Formula	Symmetry	Case	Method	Remark	Result
InAu2SbBi2	-	(11-20) slab, about 9 Å thick (on the ordered crystal's own axes), with Al for the outermost In	SG4	-	density of electronic states g(E) within roughly 0.2 eV on either side of the Fermi level 0.458 states/eV per atom
ZrNi5Al4	P4/mmm	-	r2SCAN	-	density of electronic states g(E) within roughly 0.2 eV on either side of the Fermi level 0.585 states/eV per atom
zirconium cobalt silicide ZrCoSi	P2_1/m, no. 11	(010) surface plane, 7.5 Å film	HSE06	-	density of electronic states g(E) within roughly 0.2 eV on either side of the Fermi level 0.413 states/eV per atom
Pd-Cu compound Pd2Cu7	P-31m, no. 162	(11-20) surface plane, 6.8 Å film	r2SCAN	-	density of electronic states g(E) within roughly 0.2 eV on either side of the Fermi level 0.385 states/eV per atom
Ir2In3	P-3m1	(0001) surface, 5.5 Å film	r2SCAN+SOC	doubtful	density of electronic states g(E) within roughly 0.2 eV on either side of the Fermi level 0.807 states/eV per atom
V-Mo-Cr compound V2MoCr	P4/mmm, no. 123	(110) surface plane, 4.2 Å film	r2SCAN+rVV10	-	density of electronic states g(E) within roughly 0.2 eV on either side of the Fermi level 1.271 states/eV per atom
Sc-Zr-Ni compound ScZrNi2	Fm-3m, no. 225	(110) surface plane, 11.1 Å film	PBEsol	-	density of electronic states g(E) within roughly 0.2 eV on either side of the Fermi level 0.869 states/eV per atom
Ba2Ir2BGe2 (010) surface	C2/m, no. 12	6.4 Å film	r2SCAN+SOC	-	density of electronic states g(E) within roughly 0.2 eV on either side of the Fermi level 0.371 states/eV per atom
barium copper phosphide BaCu4P2	R-3m, no. 166	(10-11) surface plane, 6.9 Å film	SG4	doubtful: the cells may differ in a second way, such as a distortion that only some of them made, so their differences needn't come from the stated change	density of electronic states g(E) within roughly 0.2 eV on either side of the Fermi level 0.219 states/eV per atom
SnPo	F-43m, no. 216	-	rVV10	-	density of electronic states g(E) within roughly 0.2 eV on either side of the Fermi level 0.366 states/eV per atom; avg. Fermi velocity vF 4.428 10⁵ m/s
La-Y-Cu compound La4YCu5	P4/mmm, no. 123	(110) surface plane, 10.0 Å film	HSEsol	-	density of electronic states g(E) within roughly 0.2 eV on either side of the Fermi level 0.793 states/eV per atom
iridium palladium silicide IrPdSi2	Pmc2_1, no. 26	-	BEEF-vdW	-	density of electronic states g(E) within roughly 0.2 eV on either side of the Fermi level 0.215 states/eV per atom
W-Ir-Rh compound W2IrRh	I4/mmm, no. 139	(100) surface plane, 9.7 Å film	rMS-RPBEl	-	density of electronic states g(E) within roughly 0.2 eV on either side of the Fermi level 0.767 states/eV per atom
Fe-Pd-Ni compound FePdNi3	P-1, no. 2	-	HSE06	-	density of electronic states g(E) within roughly 0.2 eV on either side of the Fermi level 0.292 states/eV per atom; spin polarization near EF -27.73 %; largest on-site spin moment 3.478 μ_B
TaMo6	I4/mmm	(100) surface, 4.7 Å film	r2SCAN	-	density of electronic states g(E) within roughly 0.2 eV on either side of the Fermi level 0.964 states/eV per atom
Zr-Au-Zn compound Zr2AuZn	P4/mmm, no. 123	(110) surface plane, 8.7 Å film	MVS	-	density of electronic states g(E) within roughly 0.2 eV on either side of the Fermi level 1.071 states/eV per atom
Ta6Mo	R-3	(10-10) surface, 10.5 Å film	HSE06	-	density of electronic states g(E) within roughly 0.2 eV on either side of the Fermi level 0.833 states/eV per atom
ScAgGe	P-6m2	-	HSE06	-	density of electronic states g(E) within roughly 0.2 eV on either side of the Fermi level 0.154 states/eV per atom
Ag2Zn2Sn	P4/mbm	(100) surface, 3.9 Å film	vdW-DF3-opt1	doubtful	density of electronic states g(E) within roughly 0.2 eV on either side of the Fermi level 0.367 states/eV per atom
La-Hf-Au-Ga compound LaHfAu2Ga2	P-6m2, no. 187	(11-20) surface plane, 6.7 Å film	r2SCAN	-	density of electronic states g(E) within roughly 0.2 eV on either side of the Fermi level 0.711 states/eV per atom
Ba-Mg-Ag compound Ba4Mg3Ag	P4/mmm, no. 123	(110) surface plane, 11.9 Å film	r2SCAN	-	density of electronic states g(E) within roughly 0.2 eV on either side of the Fermi level 0.983 states/eV per atom
Ag-Cu-Al compound AgCu3Al2	P3m1, no. 156	(11-20) surface plane, 6.9 Å film	HSE06	doubtful	density of electronic states g(E) within roughly 0.2 eV on either side of the Fermi level 0.279 states/eV per atom
ScTe	P4/nmm	-	r2SCAN	-	density of electronic states g(E) within roughly 0.2 eV on either side of the Fermi level 0.606 states/eV per atom; avg. Fermi velocity vF 3.873 10⁵ m/s
Nb-Pt-Al compound NbPt3Al2	P4/mmm, no. 123	(110) surface plane, 8.0 Å film	r2SCAN	-	density of electronic states g(E) within roughly 0.2 eV on either side of the Fermi level 0.550 states/eV per atom